{"compound": "U₅Ge₃C", "space_group": "P6₃/mcm", "method": "r²SCAN", "calculated density [g/cm³]": 12.08, "energy relative to the most stable decomposition products [meV atom⁻¹]": -50, "cohesive energy Ec [eV/atom]": 5.57, "electronic density of states at the Fermi level N(EF) [per eV per atom]": 0.85}
{"compound": "Li₆BN₃", "space_group": "R-3m", "method": "HSE06", "theoretical bandgap energy [eV]": 1.69}